DFT results

DFT-PBEsol predicts that TlAgRb<sub>2</sub>F<sub>6</sub> (C2/m) (+2% uniaxial strain along [100]) (remark: doubtful) has a hole mass (harmonic mean over directions) of 1.604 m_e.
r2SCAN+D3(BJ) predicts that ordered Ge<sub>2</sub>Si<sub>2</sub>H<sub>3</sub>Cl<sub>5</sub> (P-1) (remark: doubtful) has a hole mass (harmonic mean over directions) of 1.835 m_e.